Computed values

According to PBEsol + Landauer transport, Ti substituting for Si at the asymmetric 82° grain boundary (-1 3 -2)/(-1 0 1) in C54 TiSi2 (lowest arrangement found, 2.48 antisite atoms per nm², with a the shortest axis and c the longest) (remark: the same calculation in r2SCAN missed its lab check on pure metals' clean boundaries; includes any change in the boundary's own structure) has an excess specific resistance relative to the clean boundary of -0.070 fΩ m².
According to r2SCAN+rVV10//rev-vdW-DF2, the reaction cyclo[CH2CHCHCHCHCH]* → C6H6* + H* on Si-terminated hexagonal MoSi2(10-11) (remark: not checked against measurements) has a ΔE$_{r}$ (each adsorbed species calculated separately) of -0.26 eV.
According to harmonic transition-state theory on optB88-vdW//rev-vdW-DF2, the reaction CoCp2* → Co(Cp)* + (Cp)* on Al/Co-terminated CoAl(110) (remark: the same calculation in rev-vdW-DF2 missed its lab check on barriers; the program warned about an electronic state; the saddle has no imaginary mode on a rigid slab; DFT didn't follow the whole path) has a log10 of the forward rate constant in s⁻¹ at 200 °C of 2.8, a log10 of the forward rate constant in s⁻¹ at 300 °C of 4.5 and a log10 of the forward rate constant in s⁻¹ at 400 °C of 5.7.
According to r2SCAN on r2SCAN+rVV10 geometries, a Hf atom (in Cl2Hf; bonded to 2 Cl, and to 3 O of the surface) of the adsorbed product of the step HfCl3* → HfCl2* + Cl* (earlier: HfCl4 dissociates at its bond to Cl) on clean monoclinic ZrO$_{2}$($\bar{1}$11) surface (adsorbate coverage of 0.75 per nm²) (remark: the product may have lower forms) has a ground-state q$_{Bader}$(Hf) of 2.46 e, a Bader charge on core-ionised Hf, counting the hole's positive charge of 2.54 e and a Bader electrons gained by the adsorbate upon core-hole creation (overestimates the charge transfer) of 0.56.